trimolybdenum silicide (Pm-3n, no. 223), off-center O_Mo | RPBE (remark: not checked against measurements) | defect formation energy relative to the lowest-energy O site at the Mo-rich limit where a native defect becomes spontaneous 0.71 eV | defect formation energy relative to the lowest-energy O site at the Si-rich limit where a native defect becomes spontaneous 0.00 eV | ΔEf relative to the most stable O site (midpoint chemical potentials) 0.00 eV
Al3Zr (I4/mmm), interstitial O, D023 structure | RPBE (remark: not checked against measurements) | defect formation energy relative to the lowest-energy O site at the Al-rich limit where a native defect becomes spontaneous 0.76 eV | defect formation energy relative to the lowest-energy O site at the Zr-rich limit where a native defect becomes spontaneous 0.00 eV | ΔEf relative to the most stable O site (midpoint chemical potentials) 0.00 eV